At the HSE06 (partly with r2SCAN force constants) + T-matrix and Boltzmann transport level, a substitutional copper impurity at the silicon site in 4H-SiC (4H polytype, hexagonal (h) Si site, charge -2, 1 unpaired electron, no free-carrier scattering, averaged over directions) (remark: the same calculation in r2SCAN missed its lab check on dopants that give free carriers; the defect's scattering is probably a little low; leaves out scattering by the defect's spin or reorientation; rough, as its electronic state depends on the k-points) shows a lattice thermal conductivity (LTC) with 1 × 10^17 defects/cm^3 at T = 300 K of 467 W/(m K), a lattice thermal conductivity at 300 K for a defect concentration of 1 × 10¹⁸ cm⁻³ of 435 W/(m K), a lattice thermal conductivity at 300 K for a defect concentration of 1 × 10¹⁹ cm⁻³ of 322 W/(m K) and a k_ph (300 K, defect conc. 1e20 cm⁻³) of 161 W/(m K).